Computed values

Formula  Symmetry  Case  Theory  Result
CrPd3  I4/mmm  -  PBEsol+DMFT  largest long-lived d-shell local moment in the paramagnetic state 4.263 Bohr magnetons; highest instantaneous on-site magnetic moment of the d electrons 4.363 Bohr magnetons
Ir3InB  R-3m  -  BEEF-vdW  average DOS within approximately ±0.2 eV of the Fermi level 0.590 states/eV per atom
TiFe6Ge4Si2  P6/mmm  +3% uniaxial strain along [1-100]  r2SCAN meta-GGA  net magnetization 0.00 μB per atom
LaCuSb2O7Cl  P4/mmm  at 3 GPa  DFT (PBEsol)  calculated band gap 0.00 eV
AgAuCu4  C2/m  -1.5% uniaxial strain along [010], other dimensions held  r2SCAN meta-GGA  average DOS within approximately ±0.4 eV of the Fermi level 0.265 states/eV per atom; strain energy 1.899 meV per atom; σ_uniaxial (tensile > 0) -2.693 GPa
L21 UNi2In  -  +3.6% biaxial strain in the (001) plane  HISS  V/N 18.0 A^3/atom
HfSi5N8  I-4  +3% biaxial strain in the (001) plane  HSE06 hybrid DFT  V/N 10.6 A^3/atom
CrInF6  R-3  -  GW (G0W0@HSE06)  calculated band gap 7.42 eV
K3AuS2  R32  -  HSE12s  calculated band gap 2.35 eV
LuI3 (lutetium(III) iodide)  P6_3/m  +1.8% shear strain between [0001] and [11-20]  rev-vdW-DF2  harmonic mean of the directional hole effective masses 0.435 m_e; strain energy 0.407 meV per atom; shear stress τ 0.178 GPa
C5H3Cl2N  Fmm2  -  HSE06+D3(BJ)  calculated band gap 4.82 eV
Zr4Au4AlGa3  P-43m  +1% uniaxial strain along [001]  LDA+SOC  calculated band gap 0.42 eV
Sc3Hf2TaRu6  Cmmm  -  PBEsol+DMFT  calculated band gap 0.00 eV
ScRhSnAl4  P4/mmm  -  r2SCAN meta-GGA  average DOS within approximately ±0.2 eV of the Fermi level 0.295 states/eV per atom
LaMn2Sn2N  Cmmm  -  PET-OMat-S (machine-learned potential)  formation energy per atom -0.34 eV atom⁻¹
Cs2K2CdAsP  R-3m  R-3m order with 100% unlike pairs  r2SCAN meta-GGA  harmonic mean of the directional hole effective masses 1.452 m_e; total energy with respect to the R3m-ordered phase -0.068 meV per atom